| compound | case | functional | result |
|---|---|---|---|
| the product complex of the gas-phase protolysis Sc(Me-amd)3 + HCl → Sc(Me-amd)2Cl + HMe-amd | singlet; HMe-amd: N,N'-dimethylacetamidine, Me-amd: N,N'-dimethylacetamidinate | ωB97X-D3(BJ) | r(H–N) for the bond made in the reaction 1.02 angstrom; H–N Mayer BO (bond made in the reaction) 0.91 |
| SiH₃N(CH₃)₂ + CH₃CH(CH₃)OH → SiH₃OCH(CH₃)₂ + HN(CH₃)₂ TS (protolysis, gas phase) | singlet pathway | ωB97X-D3(BJ) | bond-forming H···N distance 1.25 angstrom; MBO(H···N) for the bond being formed 0.49 |
| product complex of the gas-phase protolysis Nb((CH3)3CN)(N(CH3)2)3 + CH3CH(CH3)OH → Nb(CH3CH(CH3)O)((CH3)3CN)(N(CH3)2)2 + HN(CH3)2 | S = 0 | ωB97X-D3(BJ) | r(H–N) for the bond made in the reaction 1.02 angstrom; H–N Mayer BO (bond made in the reaction) 0.94 |
| SiH₃N(CH₃)₂ + H₂O₂ → SiH₃OOH + HN(CH₃)₂ TS (protolysis, gas phase) | singlet pathway | ωB97X-D3(BJ) | bond-forming H···N distance 1.20 angstrom; MBO(H···N) for the bond being formed 0.58 |